Simulation summary

Compound	Symmetry	System	lab value	Theory	Remark	Result
Ba2AuO2Br	R-3m	-	-	r2SCAN+D3(BJ)-ATM	-	formation enthalpy -2.27 eV/atom
ordered Mg0.4Cd0.6Te	I-4m2	[100] axis strained uniaxially by +0.8%	-	r²SCAN	-	lowest zone-centre optic mode frequency (negative when imaginary) 30.47 cm^-1; average electronic part of the relative permittivity 6.313; mean long-wavelength refractive index 2.513
Na2AuBr	Fm-3m	-	-	vdW-DF3-opt2	-	average volume per atom 24.1 A^3/atom
TaCuGeSi	P4/nmm	-	-	r2SCAN+SOC	-	density of electronic states g(E) within roughly 0.2 eV on either side of the Fermi level 0.213 states/eV per atom
wurtzite GaAs	P63mc	-	-	r²SCAN	-	ω_max(Γ) of the simulation cell 266.9 cm^-1
Ta2NbWMo2	Cmmm	-	-	HSE	-	lowest zone-centre optic mode frequency (negative when imaginary) 118.4 cm^-1
ordered Ge0.5Si2.5C	Pmm2	[100] axis strained uniaxially by +3.6%	-	AM05	-	density of electronic states g(E) within roughly 0.2 eV on either side of the Fermi level 0.157 states/eV per atom; E(ε) − E(0) 3.882 meV per atom; σ_uniaxial (tensile > 0) 3.641 GPa
ordered Na1.75Li0.25S	Pm	-	-	GGA-PBEsol	-	ε(0) 11.1
Hg4SiGe3Te4	P3m1	-	-	rVV10	-	formation enthalpy 0.01 eV/atom
Sc3Ru2Cd	P4/mmm	-	-	PBEsol+SOC	-	computed bandgap 0.00 eV
BaSnO3	R-3c	-	BaSnO3 (perovskite, Pm-3m): band gap = 3.1 eV	r²SCAN	doubtful	computed bandgap 1.56 eV
MgHg2Zn3Te6	P3m1	-	-	r2SCANh	-	computed bandgap 1.26 eV
Cu2CrS4	P-42m	-1% biaxial strain in the (001) plane	-	HSE	-	computed bandgap 1.12 eV
CaCuSb	P4/nmm	-	-	DFT-LDA	-	density of electronic states g(E) within roughly 0.4 eV on either side of the Fermi level 0.176 states/eV per atom
IrPtSi2	Pmc21	-	-	PET-OMat-S (machine-learned potential)	-	shear modulus (VRH average) 84.25 GPa; Young's modulus E in the Hill approximation 221.1 GPa; isotropic Poisson ratio (VRH) 0.312; longitudinal acoustic velocity (polycrystalline average) 4.995 km s⁻¹; isotropic aggregate VS 2.611 km s⁻¹; Debye temperature (elastic) 353.4 K
In2Ga3P4Sb	Cm	-	-	DFT-LDA	-	directional harmonic mean hole mass ⟨1/mh*⟩⁻¹ 0.112 m_0; ΔE_mix vs. Cm In5P4Sb and Cm Ga5P4Sb 9.524 meV per atom